First-principles data

Formula & Symmetry & System & Functional & Remark & Result \\
\hline
InSbSSe2 & P3m1 & -0.5% uniaxial strain along [11-20] & r2SCAN+rVV10 & - & calculated E$_{g}$ (direct) 0.670 eV \\
cubic CrRh$_{3}$ & Pm-3m, #221 & uniaxial strain ε = +3.6% along [111] & PBEsol & - & net magnetization 0.30 Bohr magnetons per atom \\
cubic Ba2BiTaO6 & Fm-3m & - & r2SCAN & doubtful: it includes the strain energy of another functional's geometry & enthalpy of formation -2.79 eV per atom \\
IrPt2CoAl4 & Cmmm & - & r2SCAN & - & atomic volume 13.4 Å^3/atom \\